Simulation summary

## WAlO4 (space group Cmmm), (010) surface, 6.6 Å film
r2SCAN results
surface energy per unit area: 0.91 J m⁻²

## V$_{5}$S$_{4}$ (space group I4/m, no. 87), (101) facet, 5.9 Å thick layer
PBEsol results
surface energy per unit area: 1.81 J m⁻²

## PdNi$_{5}$ (space group P$\bar{6}$m2, no. 187), (11$\bar{2}$0) facet, 6.3 Å thick layer
PBEsol results
surface energy per unit area: 2.27 J m⁻²

## MgTi$_{4}$N$_{5}$ (space group Immm, no. 71), (010) facet, 6.3 Å thick layer
r2SCAN results
surface energy per unit area: 1.38 J m⁻²

## ScRuNiSi$_{2}$ (space group I$\bar{4}$m2, no. 119), (100) facet, 5.8 Å thick layer
optPBE-vdW results
remark: doubtful: it includes the strain energy of another functional's geometry
surface energy per unit area: 2.11 J m⁻²

## SrRuNiSi$_{2}$ (space group I$\bar{4}$m2, no. 119), (100) facet, 8.0 Å thick layer
HSE06 results
remark: doubtful: it includes the strain energy of another functional's geometry
surface energy per unit area: 1.42 J m⁻²

## MoPt3Ni3 (space group P63/m), (0001) surface, 10.7 Å film
SevenNet-l3i5 (machine-learned potential) results
surface energy per unit area: 1.68 J m⁻²

## HfInSe$_{2}$ (space group R3m, no. 160), (11$\bar{2}$0) facet, 5.4 Å thick layer
HSE06 results
remark: doubtful: it includes the strain energy of another functional's geometry
surface energy per unit area: 0.51 J m⁻²